First-principles data

## ordered Cd0.5Zn0.5S0.25Se0.75 (P3m1, no. 156)
MACE-MPA-0 (machine-learned potential) results
volume per atom: 25.9 Å^3/atom

## SrHfO3 (C2/m)
r²SCAN results
volume per atom: 15.1 Å^3/atom

## V2NiSi2 (Immm, no. 71)
HSE results
volume per atom: 12.3 Å^3/atom

## Rb2NaAgTiSe4 (C222, no. 21)
r²SCAN+D3(BJ)-ATM results
volume per atom: 30.8 Å^3/atom